PBE predicts that cubic PtInGa [F-43m] has an electronic density of states near the Fermi level (within about 0.4 eV) of 0.455 states/eV per atom.
r²SCAN gives a hafnium dopant on a titanium site in tetragonal TiWCo6 [P4/mmm] (1-in-4 replacement) an electronic density of states near the Fermi level (within about 0.4 eV) of 0.832 states/eV per atom.
PBE gives an oxygen dopant on a boron site in orthorhombic CrB (1-in-12 replacement) an electronic density of states near the Fermi level (within about 0.4 eV) of 0.672 states/eV per atom.
revPBE predicts that RuWO5 [Pm] has an electronic density of states near the Fermi level (within about 0.4 eV) of 0.273 states/eV per atom.
vdW-DF-C09 gives an oxygen dopant on a carbon site in trigonal Hf3CN2 [P-3m1] (1-in-4 replacement) an electronic density of states near the Fermi level (within about 0.4 eV) of 0.274 states/eV per atom.
vdW-DF-C09 predicts that rhombohedral Au2In3Sn [R-3m] has an electronic density of states near the Fermi level (within about 0.4 eV) of 0.329 states/eV per atom.
PBE gives hexagonal ScV2N2Br [P-6m2] an electronic density of states near the Fermi level (within about 0.4 eV) of 0.782 states/eV per atom.
r²SCAN gives a neutral Au-on-Sc antisite in ScAuGe [P63mc] (36-atom cell) an electronic density of states near the Fermi level (within about 0.4 eV) of 0.210 states/eV per atom.
PBEsol predicts that a neutral native carbon interstitial in rhombohedral Zr3C2 [R-3c] (30-atom simulation cell) has an electronic density of states near the Fermi level (within about 0.4 eV) of 0.504 states/eV per atom.
PBE gives a hafnium dopant on a vanadium site in cubic VGe3 [Pm-3n] (x_Hf = 25%) an electronic density of states near the Fermi level (within about 0.4 eV) of 0.662 states/eV per atom, a spin polarization ratio near the Fermi energy of -0.42 %, a net spin magnetization integrated over the cell of 5.718 μB and a largest single-site spin moment (m_max) of 1.681 μB.
PBE predicts that a neutral missing tellurium atom (next to 3 Ti) in trigonal TiSnS2Te2 [P3m1] (24-atom simulation cell) has an electronic density of states near the Fermi level (within about 0.4 eV) of 0.609 states/eV per atom.
r²SCAN gives a tantalum dopant on a titanium site (site 2 of 2) in orthorhombic Ti3VSi8 [C222] (1-in-6 replacement) an electronic density of states near the Fermi level (within about 0.4 eV) of 0.288 states/eV per atom.
PBEsol predicts that trigonal TiTaNbC3 [P3m1] has an electronic density of states near the Fermi level (within about 0.4 eV) of 0.326 states/eV per atom.
r²SCAN gives a vanadium dopant on a titanium site in orthorhombic HfTiC [Cmmm] (1-in-8 replacement) an electronic density of states near the Fermi level (within about 0.4 eV) of 0.525 states/eV per atom.
PBE predicts that a 2D form of Ta2ZnSe5 has an electronic density of states near the Fermi level (within about 0.4 eV) of 0.524 states/eV per atom.
rVV10 predicts that Pb substituting for Cr in WCr2P3 [P-6m2] (1 in 8) has an electronic density of states near the Fermi level (within about 0.4 eV) of 0.605 states/eV per atom.